When Fe2O3 (R-3c) is measured, the ordered moment is 5 μB (α, corundum, for Fe, approximate, neutron diffraction). r²SCAN gives α-Fe2O3 (remark: doubtful: the run may have ended in a false, metastable or unconverged electronic or spin state) a m_h* (harmonic average over directions) of 1.556 m_0 and a max. atomic spin moment m_s of 4.000 μB. PBEsol gives fcc LaH3 a lowest zone-center optical phonon frequency (negative if imaginary) of 363.4 cm⁻¹.